Calculated properties

RPBE predicts that diffusion of the pair of substitutional Cl and a vacancy on Si sites along the (103)[010] symmetric tilt grain boundary in C11b WSi2 (remark: not checked against measurements) has a defect formation energy at the boundary minus that of the same defect in bulk WSi2 of -1.61 eV.